DFT results

r2SCAN+rVV10 and r2SCAN gives trigonal Mo3Se4S2 (space group No. 156) a hole-polaron mass m_pol of 1.1 mₑ.
r2SCAN+rVV10 and r2SCAN predicts that orthorhombic ordered Cd0.25Zn0.75Se (space group No. 38) has a hole-polaron mass m_pol of 0.56 mₑ.
r2SCAN gives tetragonal ZnAuRhNb (space group No. 99) a principal component of the electric field gradient at the gold site of -9.26 ×10²¹ V/m², an electric field gradient asymmetry η at the gold nucleus of 0.00, an absolute value of the nuclear quadrupole coupling constant of gold of 122 MHz and a max. NQR freq. (Au) of 61.2 MHz.
r2SCAN+U+rVV10 predicts that Bi3Mn4O12(NO3) (space group P312) has a u_rms of Bi along c at 298 K of 0.072 Å, an rms displacement of Bi perpendicular to c at 298 K of 0.076 Å, a u_rms of Mn along c at 298 K of 0.075 Å, an rms displacement of Mn perpendicular to c at 298 K of 0.059 Å, a u_rms of N along c at 298 K of 0.134 Å and an rms displacement of N perpendicular to c at 298 K of 0.103 Å.